| compound | symmetry | case | method | remark | result | experimental value |
|---|---|---|---|---|---|---|
| MgCdZn2Te4 | Cm | (010) surface, 11.2 Å film | WC | - | conduction band minimum below the vacuum level 3.76 eV | - |
| VTiO4 | No. 65 | - | DFT-PBE | - | atomic volume 10.4 Å³/atom | - |
| wurtzite GaAs | No. 186 | (11-20)-oriented surface, 4.1 Å film | HSE06@PBE | - | theoretical smallest valence-to-conduction band gap at the same k-point 2.445 eV | bulk GaAs (F-43m): band gap = 1.35 eV (direct) |
| hcp Fe | No. 194 | (0001)-oriented surface, 5.7 Å film | PET-OMAD-S (machine-learned potential) | - | surface energy per unit area 2.91 J m-2 | Fe (phase not stated): mean surface energy = 2 J/m² (at elevated temperature) |
| PtS | No. 131 | Sb substituting for Pt, 1 in 16 | DFT-r2SCAN | - | cell length a 3.521 Å; cell parameter along the c axis 6.172 Å; mean distance between the dopant and its 4 nearest neighbours 2.606 Å; volumetric strain based on volume per atom 2.471 % | - |
| K3NaIn2Al2 | No. 115 | - | DFT-PBEsol | - | theoretical energy band gap 0.00 eV | - |
| anatase-type ZrO2 | - | (100)-oriented surface, 8.1 Å film | DFT-PBE | - | conduction band minimum below the vacuum level 2.95 eV | ZrO2 (phase not stated): electron affinity = 2.07 eV |
| MoAl12 | No. 204 | (001)-oriented surface, 7.6 Å film | DFT-PBE | - | surface energy per unit area 1.13 J m-2 | - |
| sphalerite-type CdSe | - | (110)-oriented surface, 6.5 Å film | PBE+D3(BJ) | - | E_vac − E_VBM 5.58 eV | CdSe (wurtzite, P63mc): ionisation energy = 6.62 eV ((110) face, photothreshold) |
| In4NPAs2 | No. 160 | (11-20)-oriented surface, 8.1 Å film | DFT-r2SCAN | - | conduction band minimum below the vacuum level 4.41 eV | - |
| K8Se3S | No. 221 | - | DFT-PBE | - | bulk modulus B 16 GPa | - |
| HfTi2VO8 | No. 6 | - | MACE-MPA-0 (machine-learned potential) | - | atomic volume 18.1 Å³/atom | - |
| HfSnTe2Se2 | - | sheet | RPBE | doubtful | work function 5.51 eV | - |
| Hf3ZrO8 | No. 25 | In substituting for Hf (site 2 of 2), 1 in 6 | DFT-PBEsol | - | cell length a 3.590 Å; lattice parameter b 7.195 Å; cell parameter along the c axis 5.132 Å; mean distance between the dopant and its 4 nearest neighbours 2.102 Å; volumetric strain based on volume per atom 1.673 % | - |
| Cs2LiInCl4 | No. 99 | Se substituting for Cl (next to 1 Li), 1 in 16 | DFT-PBEsol | - | total magnetic moment per cell 1 μB; maximum spin magnetic moment on a single atom 0.341 μB | - |
| beta-Co | - | (001)-oriented surface, 19.0 Å film | DFT-PBEsol | - | average nearest-neighbor distance 2.441 Å; distance between the top and bottom atomic planes of the slab 17.31 Å; shortest nearest-neighbor distance 2.415 Å | - |
| Au2SiP2 | No. 63 | - | WC | - | theoretical energy band gap 0.00 eV | - |
| alpha-quartz SiO2 | No. 154 | (0001)-oriented surface, 12.7 Å film | DFT-PBEsol | - | surface energy per unit area 2.40 J m-2 | SiO2 (quartz, P3121): mean surface energy = 0.78 J/m² (powder) |
| NbW2 | Fmmm | - | DFT-PBE | - | cell length a 3.209 Å; lattice parameter b 4.551 Å; cell parameter along the c axis 13.70 Å; calculated density 15.29 g/cm^3; average nearest-neighbor distance 2.750 Å; shortest nearest-neighbor distance 2.733 Å | - |
| WMoO4 | Cm | - | PBE+D3(BJ) | doubtful | average electron effective mass 0.65 m_0 | - |
| GeBi2Te4 | No. 160 | - | DFT-PBE | doubtful: it includes the strain energy of another functional's geometry | enthalpy of formation -0.17 eV/atom | GeBi2Te4 (R-3m): formation enthalpy = -114 kJ/mol |
| CdCuS2 | No. 156 | (11-20)-oriented surface, 3.8 Å film | DFT-PBE | - | average DOS within approximately ±0.2 eV of the Fermi level 0.521 states/eV per atom | - |
| HfZrSe4 | No. 164 | Cl substituting for Se (site 4 of 4), 1 in 24 | PBE+D3(BJ) | doubtful | total magnetic moment per cell 0.390 μB; maximum spin magnetic moment on a single atom 0.071 μB | - |
| chalcopyrite AgGaS2 | I-42d | neutral Ag vacancy, 32-atom cell, from the pure elements | DFT-r2SCAN | - | defect formation energy 1.19 eV | - |